Within PET-OMat-S (machine-learned potential), MoVB4 in Immm is found to have a softest optical mode frequency at q = 0 (negative if unstable) of -142.4 cm-1.

HfTiHg in P4/nmm (using the HfTiAg cell parameters) was studied in DFT (PBEsol), where its softest optical mode frequency at q = 0 (negative if unstable) equals 72.60 cm-1.

Within DFT (PBEsol), CdAs2 in I4122 (-1.6% uniaxial strain along [001]) is found to have a softest optical mode frequency at q = 0 (negative if unstable) of 46.71 cm-1.

Within PET-OMat-S+D3(BJ) (machine-learned potential), Cs5CuSb2 in R-3m is found to have a softest optical mode frequency at q = 0 (negative if unstable) of 30.58 cm-1.

Nb2Ni3Co in R-3m (at 7.5 GPa) was studied in DFT (r2SCAN), where its softest optical mode frequency at q = 0 (negative if unstable) equals 22.83 cm-1.

Sc4PdAg in Cmmm was studied in MACE-MPA-0 (machine-learned potential), where its softest optical mode frequency at q = 0 (negative if unstable) equals 33.36 cm-1.

Within DFT (PBEsol), CoPt4Ni in P4/mmm (+0.75% uniaxial deformation along [100]) is found to have a softest optical mode frequency at q = 0 (negative if unstable) of 67.83 cm-1.

chalcopyrite AgAlSe2 was studied in hybrid DFT (HSE06), where its softest optical mode frequency at q = 0 (negative if unstable) equals 33.27 cm-1.

Within PET-OMAD-S (machine-learned potential), Zr2S in P6_3/mmc is found to have a softest optical mode frequency at q = 0 (negative if unstable) of 66.88 cm-1.

Within vdW-DF-C09, AlTe in Fm-3m (+0.75% uniaxial strain along [001]) is found to have a softest optical mode frequency at q = 0 (negative if unstable) of 133.8 cm-1.

Within rVV10, Sb2SnSe5 in P1 (-1.6% biaxial strain in the (001) plane) is found to have a softest optical mode frequency at q = 0 (negative if unstable) of 34.53 cm-1.

Li4Se3S in P3m1 (+3.6% [0001]/[11-20] shear strain) was studied in MACE-MPA-0 (machine-learned potential), where its softest optical mode frequency at q = 0 (negative if unstable) equals 23.75 cm-1.